First-principles data

Within hybrid DFT (HSE06), Na8AgAuBr6 [No. 71] is found to have a computed VBM–CBM gap of 1.91 eV.
Mo3S4Se2 [No. 8] was studied in rev-vdW-DF2, where its computed VBM–CBM gap equals 0.80 eV.
FeMoO4Cl [No. 129] was studied in hybrid DFT (HSE06), where its computed VBM–CBM gap equals 3.46 eV.
Within hybrid DFT (HSE06), LuInSe2 [No. 160] is found to have a computed VBM–CBM gap of 1.05 eV.
SnTi2Te3Se3 [No. 156] (on the lattice of SnPd2Te3Se3) was studied in DFT-LDA, where its computed VBM–CBM gap equals 0.00 eV.
Within B3LYP, Ga6AlBN4As4 [No. 1] (+3% biaxial strain in the (001) plane) is found to have a computed VBM–CBM gap of 0.25 eV.
Ga2Al4As5P [P3m1] was studied in evGW0@r2SCAN, where its computed VBM–CBM gap equals 2.08 eV.
Within v2-sregTM, SrLa3Mg4 [No. 65] is found to have a computed VBM–CBM gap of 0.00 eV.
Within DFT (PBEsol), BaGeAs2O8 [No. 12] (-1.6% biaxial strain in the (001) plane) is found to have a computed VBM–CBM gap of 2.98 eV.
Within DFT (r2SCAN), Fr2PdF5 [P4/mmm] (+1% biaxial strain in the (001) plane) is found to have a computed VBM–CBM gap of 0.00 eV.
Within rev-vdW-DF2, TiPt2S2Se4 [P3m1] (on the lattice of HfPt2S2Se4) is found to have a computed VBM–CBM gap of 0.00 eV.
Within hybrid DFT (HSE06), RbPbCl3 [No. 167] is found to have a computed VBM–CBM gap of 3.35 eV.
C6H2B2Cl2O4 [P-1] (at 2 GPa) was studied in HSE06+D3, where its computed VBM–CBM gap equals 4.31 eV.
Within B3LYP, C2H6Zn [P21/c] (at 1 GPa) is found to have a computed VBM–CBM gap of 5.93 eV.
Pb2Sn2HgS5 [No. 8] (+1.5% biaxial strain in the (001) plane, other dimensions held) was studied in GLLB-SC, where its computed VBM–CBM gap equals 1.27 eV.
Within DFT (PBEsol), Mg3Pt2Cd2 [No. 166] (on the lattice of Mg3Pt2In2) is found to have a computed VBM–CBM gap of 0.00 eV.